Simulation summary

CaLa2Ni4Ga2 (No. 12)
functional: MACE-MPA-0 (machine-learned potential)
K0: 68 GPa

CuFeBr2I2 (No. 1), biaxially strained by +1% in the (001) plane
functional: MACE-MPA-0 (machine-learned potential)
total energy per atom referenced to zero strain: 0.140 meV atom⁻¹
⟨σ∥⟩ (tension positive): 0.062 GPa

LaFeIrSi2 (No. 22), I-4m2-ordered
functional: DFT (PBEsol)
electronic density of states near the Fermi level (within about 0.4 eV): 0.578 states/eV per atom

TaRhNi4 (No. 216)
functional: DFT (PBEsol)
formation energy: -0.31 eV atom⁻¹